Compound  Symmetry  Case  Theory  Remark  Result
alpha-Al2O3  R-3c  Se on O's site, net spin 0 μB at charge +4 and 1 μB at charge +3  HISS  it has rearranged away from the named sites; one charge is never the lowest (negative U); an unsure charge correction; such values missed their lab check  emission width at 0 K (electron capture at charge +4) 0.70 eV; emission width at 0 K (hole capture at charge +3) 0.78 eV
β-silicon nitride  P6₃/m  substitutional Sb impurity at the N site, on the N site with 3 Si neighbours at a mean 1.74 Å, net spin 0 μB at charge +4 and 1 μB at charge +3  r2SCAN  it has rearranged away from the named sites; an unsure charge correction; one charge would lose its carrier to a band; such values missed their lab check  emission width at 0 K (electron capture at charge +4) 0.48 eV
4H-silicon carbide  P6₃mc  defect pair of a missing Si atom and a substitutional O impurity at the C site, on the hexagonal site of C and the quasi-cubic site of Si, net spin 1 μB at charge +1 and 2 μB at charge 0  HISS  may be a broken-symmetry spin state; such values missed their lab check  emission width at 0 K (electron capture at charge +1) 0.33 eV; emission width at 0 K (hole capture at charge 0) 0.40 eV
m-hafnium oxide  -  substitutional P impurity at the O site, on the O site with 4 Hf neighbours at a mean 2.20 Å, net spin 0 μB at charge +3 and 1 μB at charge +2, in a metastable form at charge +2  DD-r2SCAN  it has rearranged away from the named sites; one charge is never the lowest (negative U); the host also self-traps holes; such values missed their lab check  emission width at 0 K (hole capture at charge +2) 0.52 eV
diamond cubic Si  Fd-3m  interstitial Mg, net spin 1 μB at charge +1 and 0 μB at charge 0  HISS  depends on the cell's size; such values missed their lab check  emission width at 0 K (hole capture at charge 0) 0.02 eV
wurtzite gallium nitride  P6₃mc  substitutional W impurity at the Ga site, net spin 0 μB at charge +3 and 1 μB at charge +2  DD-r2SCAN  such values missed their lab check  emission width at 0 K (electron capture at charge +3) 0.44 eV; emission width at 0 K (hole capture at charge +2) 0.46 eV